Computed values

Stillinger-Weber (force field) gives ordered Hg₀.₇₅Zn₀.₂₅S₀.₅Te₀.₅ (space group Cm) an elastic Debye temperature of 180.6 K.
PET-OMat-S (machine-learned potential) predicts that Y4P3N (space group Pm-3m) has an elastic Debye temperature of 435.7 K.
PET-OMat-S (machine-learned potential) gives W₂Cr₂P₃N (space group P3m1) an elastic Debye temperature of 473.9 K.
MACE-MPA-0 (machine-learned potential) gives ordered TiAl₀.₅Ga₀.₅O₃ (space group R3) an elastic Debye temperature of 585.8 K.
PET-OMat-S (machine-learned potential) gives AgCdAsS₃ (space group Cc) an elastic Debye temperature of 199.8 K.
GGA-PBEsol predicts that LaSc₂GaO₆ (space group R3) has an elastic Debye temperature of 520.5 K.
SevenNet-l3i5 (machine-learned potential) gives Si3C2Ge (space group Imm2) an elastic Debye temperature of 611.1 K.
SevenNet-l3i5 (machine-learned potential) predicts that ordered AlIn₀.₅Ga₀.₅O₃ (space group R3) has an elastic Debye temperature of 648.7 K.
GGA-PBE predicts that ordered PbSe₀.₂Te₀.₈ (space group C2/m) has an elastic Debye temperature of 178.8 K.
SevenNet-l3i5 (machine-learned potential) predicts that MnRe₃Ni₈In₄ (space group Pm3̄m) has an elastic Debye temperature of 235.8 K.
GGA-PBEsol gives AlGaS₃ (space group R3c) an elastic Debye temperature of 454.3 K.
r²SCAN gives Hg₂ZnS₃ (space group Imm2) an elastic Debye temperature of 202.7 K.